Calculations on Cu2InMnSe4 (copper indium manganese selenide) (I-42m) with GGA-PBEsol yield a density of states within about 0.4 eV of the Fermi level of 0.323 states/eV per atom, a spin polarisation near the Fermi level of 75.41 % and a largest spin moment on one atom of 3.793 μB.
Calculations on the neutral H interstitial (H_{i}) in Mg-Zn-Ga compound Mg14ZnGa (P-6m2) (48-atom cell, from the pure elements) with r²SCAN yield a defect formation energy of 0.23 eV.